First-principles data

[HSE06 hybrid DFT] trigonal As1 Te2 Y3 [No. 164], ε_biax = +1.5% in the (0001) plane: lowest optical-branch frequency at the BZ center (negative for an imaginary mode) = 82.21 cm-1
[MACE-MPA-0+D3(BJ) (machine-learned potential)] monoclinic ordered Al0.5In0.5SiS3 [No. 8], -1.2% axial strain in the [100] direction: lowest optical-branch frequency at the BZ center (negative for an imaginary mode) = 46.75 cm-1
[r2SCAN meta-GGA] rhombohedral Ag3 Au1 Se2 [No. 167], using the Na3AuSe2 cell parameters: lowest optical-branch frequency at the BZ center (negative for an imaginary mode) = -31.63 cm-1, average high-frequency dielectric constant = 8.833, long-wavelength refractive index n∞ averaged over polarisation directions = 2.972
[DFT-LDA] AlVO4 [F-43m], +1% biaxial strain in the (001) plane: lowest optical-branch frequency at the BZ center (negative for an imaginary mode) = -35.11 cm-1
[PET-OMAD-S (machine-learned potential)] tetragonal Au1 Pd1 Ti1 [No. 107], ε_biax = -1.5% in the (110) plane: lowest optical-branch frequency at the BZ center (negative for an imaginary mode) = 133.5 cm-1
[HSE06 hybrid DFT] triclinic Al2 Ba1 Se6 Si1 [No. 1], ε_biax = +1.2% in the (010) plane: lowest optical-branch frequency at the BZ center (negative for an imaginary mode) = 40.46 cm-1
[DFT (PBEsol)] tetragonal Be1 Ge2 N4 Zn1 [No. 82]: lowest optical-branch frequency at the BZ center (negative for an imaginary mode) = 196.9 cm-1, average high-frequency dielectric constant = 5.763, long-wavelength refractive index n∞ averaged over polarisation directions = 2.401, Δn (ne − no) = 0.030
[MACE-MPA-0 (machine-learned potential)] tetragonal Li1 Mn1 Sb1 [No. 129] (remark: not the ground state): lowest optical-branch frequency at the BZ center (negative for an imaginary mode) = 34.09 cm-1
[PET-OMat-S (machine-learned potential)] rhombohedral ordered In0.25Ga0.75As0.5Sb0.5 [No. 160], ε_biax = -1.5% in the (11-20) plane: lowest optical-branch frequency at the BZ center (negative for an imaginary mode) = 24.19 cm-1
[HSE06+D3] CdI2-type vanadium(II) iodide, +1.5% axial strain in the [1-100] direction: lowest optical-branch frequency at the BZ center (negative for an imaginary mode) = 86.93 cm-1
[PET-MAD-S 1.6 (machine-learned potential)] cubic F6 In1 La1 [No. 225], ε_biax = -1% in the (001) plane: lowest optical-branch frequency at the BZ center (negative for an imaginary mode) = -70.77 cm-1
[SevenNet-0 (machine-learned potential)] tetragonal Co1 Rb1 Se2 [No. 119]: lowest optical-branch frequency at the BZ center (negative for an imaginary mode) = 41.66 cm-1
[SevenNet-l3i5 (machine-learned potential)] YIrPO [P4/nmm]: lowest optical-branch frequency at the BZ center (negative for an imaginary mode) = 15.02 cm-1
[PET-OMat-S (machine-learned potential)] cubic Mg1 Pt1 Ti1 Zn1 [No. 216]: lowest optical-branch frequency at the BZ center (negative for an imaginary mode) = 97.57 cm-1
[PET-OMat-S (machine-learned potential)] orthorhombic Ba2 Ga1 Pt3 [No. 25]: lowest optical-branch frequency at the BZ center (negative for an imaginary mode) = 51.58 cm-1
[PET-OMAD-S (machine-learned potential)] rhombohedral Hg1 S4 Te2 Zn5 [No. 146], [11-20], [0001] shear strain component = +3%: lowest optical-branch frequency at the BZ center (negative for an imaginary mode) = 40.80 cm-1
[DFT-LDA] 2H-SnS2 [P-3m1], -0.8% biaxial strain in the (10-10) plane: lowest optical-branch frequency at the BZ center (negative for an imaginary mode) = 201.2 cm-1
[DFT (PBEsol)] orthorhombic Cu2GeSe3 [Imm2], +1% biaxial strain in the (001) plane, other dimensions held: lowest optical-branch frequency at the BZ center (negative for an imaginary mode) = 53.70 cm-1
[Stillinger-Weber (force field)] rhombohedral ordered Cd0.4Hg0.4Zn0.2S [No. 160], ε_biax = -0.75% in the (0001) plane: lowest optical-branch frequency at the BZ center (negative for an imaginary mode) = 39.23 cm-1
[r2SCAN meta-GGA] Al3B3As4Sb2 [P3m1], -1.5% biaxial strain in the (0001) plane: lowest optical-branch frequency at the BZ center (negative for an imaginary mode) = 42.78 cm-1
[r2SCAN meta-GGA] Zn2In3GaO8 [R-3m]: lowest optical-branch frequency at the BZ center (negative for an imaginary mode) = 81.56 cm-1, average κL at 300 K = 14.14 W/mK, 300 K lattice thermal conductivity (LTC) transverse to the c axis = 13.85 W/mK, κL along the c axis at 300 K = 14.71 W/mK, average κL at 300 K (isotopically pure) = 14.25 W/mK
[HSE06 hybrid DFT] ScAgGa [P-6m2], +0.75% uniaxial strain along [1-100]: lowest optical-branch frequency at the BZ center (negative for an imaginary mode) = 93.41 cm-1
[GFN1-xTB (tight binding)] Si3GeSn2 [P3m1]: lowest optical-branch frequency at the BZ center (negative for an imaginary mode) = 27.29 cm-1
[HSE06 hybrid DFT] tetragonal Co2 Ga3 Ru1 [No. 123]: lowest optical-branch frequency at the BZ center (negative for an imaginary mode) = 107.8 cm-1